Simulation summary

DFT-r2SCAN run on Cu₃₂Ba₁₆O₃₁Se (Imm2), (1 0 3)-oriented surface finished: surface energy = 0.70 J/m^2
DFT-r2SCAN run on CdPt₇Ge₂ (I4/mmm), (0 0 1)-oriented surface finished: surface energy = 1.43 J/m^2
r2SCAN+rVV10 run on cobaltite (CoAsS) finished: net magnetic moment μ = 0.00 μB per atom
NEVPT2 run on MgSiO3 (Pbca) finished: Ni(II) ³T2 crystal-field band energy = 1.054 eV, Ni²⁺ ³A_2 → ³T_1(F) transition energy = 1.79 eV, energy of the ³T_1(³P) absorption band of Ni²⁺ = 3.39 eV
DFT-r2SCAN run on TiHg₇Rb₁₆F₃₂ (P4/mmm), (2 0 1)-oriented surface (remark: perhaps lowered by a distortion) finished: surface energy = 0.14 J/m^2
DFT-r2SCAN run on Ta₂MgN₃ (P6₃/mcm), isolated S impurity finished: solution energy of S on the N site = 1.13 eV, solution energy of S on the N site at saturation = 4.15 eV, relaxation volume of S on the N site = 10.9 Å3
r2SCAN+rVV10 run on TaInS₂ (P6̄m2) finished: D_calc = 7.29 g/cc, energy relative to the most stable decomposition products = -42 meV atom⁻¹, atomisation energy per atom = 5.31 eV atom⁻¹, density of states at the Fermi level = 0.33 per eV per atom
DFT-r2SCAN run on Y₃Ge₂ (P4/mbm), (3 1 0)-oriented surface finished: surface energy = 1.18 J/m^2